Calculations on the reaction Ru(dmbd)(CO)3(g) + 4 chd(g) → Ru(s) + 2/3 dmbd(g) + 14/3 C6H6(g) + 1/3 CH3CCH(g) + 3 H2O(g) (chd: 1,3-cyclohexadiene, dmbd: 2,3-dimethylbutadiene) with ωB97M-V with measured sublimation enthalpies (remark: this method missed its lab check) yield an enthalpy change of the reaction at 298 K of -2.71 eV.
Calculations on the reaction Rh(C2H4)2Cp(g) + 49/4 O2(g) → Rh(s) + 9 CO2(g) + 13/2 H2O(g) with ωB97M(2) with measured sublimation enthalpies (remark: the same calculation in ωB97M-V missed its lab check) yield an enthalpy change of the reaction at 298 K of -54.10 eV.